Calculated properties

Q: What does r2SCAN meta-GGA give for the (001) face of BaF3 [#59] (terminated by 2 F over Ba)?
A: The position of filled surface states above the valence band edge is 0.12 eV and the half the trace of the surface stress tensor (tensile positive) is 1.2 N/m.

Q: What does r2SCAN meta-GGA give for the (112) face of AgBa2F8 [#71] (terminated by F over Ba)?
A: The depth of empty surface states below the conduction band minimum is 0.34 eV and the half the trace of the surface stress tensor (tensile positive) is 0.9 N/m.

Task: estimate the HSE06 hybrid DFT result for a tin–lutetium defect pair (Sn_Hf–Lu_Hf) in baddeleyite-type HfO2.
Answer: (+1/0) defect level above the top of the valence band 0.27 eV, (+1/0) defect level below the bottom of the conduction band 5.42 eV, (0/-1) defect level above the top of the valence band 0.56 eV, (0/-1) defect level below the bottom of the conduction band 5.12 eV, (-1/-3) defect level above the top of the valence band 4.74 eV and (-1/-3) defect level below the bottom of the conduction band 0.94 eV

Task: estimate the r2SCAN meta-GGA result for the (100) surface of cubic BaTiO3 [Pm-3m] (ending in BaO over TiO2, from the bulk band edges).
Answer: electron affinity χ 0.8 eV
Experiment gives BaTiO3 (phase not stated) an electron affinity of 3.82 eV (conduction band minimum relative to vacuum).

Task: estimate the r2SCAN meta-GGA result for the (110) face of HfCa2S4 [#65] (terminated by half a plane of Ca over S, from the bulk band edges).
Answer: ionization potential 3.5 eV

Q: What does HSE06 hybrid DFT give for the (100) surface of Bi2O3 [P-421c] (ending in O over Bi and O, from the bulk band edges)?
A: The electron affinity χ is 3.5 eV.

Task: estimate the r2SCAN meta-GGA result for the (001) surface of BaSn(AsO4)2 [C2/m] (ending in half a plane of Ba over O, from the bulk band edges).
Answer: electron affinity χ 1.1 eV

Q: What does HSE06 hybrid DFT give for a random alloy of CdxMg1−xCN2 (x = 0.633) [#166]?
A: The calculated E_g is 3.9 eV.

Q: What does r²SCAN+rVV10 with HSE06 band edges give for Cr on Te's site in Tl2TeO3 [P21/c]?
A: The N_unpaired (q = +2) is 0.00, the N_unpaired (q = +1) is 1, the N_unpaired (q = 0) is 0.00, the N_unpaired (q = -1) is 1 and the N_unpaired (q = -2) is 2.

Task: estimate the r2SCAN meta-GGA result for the (101) surface of Rh4Zn2AlSn [P4/mmm] (ending in half a plane of Zn over 2 Rh).
Answer: shift of the outer Zn atoms toward the vacuum, relative to the slab midplane -0.14 Å

Task: estimate the r²SCAN with HSE06 band edges result for a nitrogen-on-sulfur substitution in Cu2CaS2 [#164] (in the growth environment that most promotes this defect).
Answer: formation energy at the VBM for charge state 0 3.77 eV and formation energy at the VBM for charge state -1 3.83 eV

Task: estimate the r²SCAN+rVV10 result for the (10-11) surface of CdSe [P63mc] (ending in Se over Cd and Cd and, on the other side, ending in Cd over Se and Se).
Answer: avg. surface energy γ_s 0.63 J m-2 and isotropic part of the mean tensile surface stress 0.2 N/m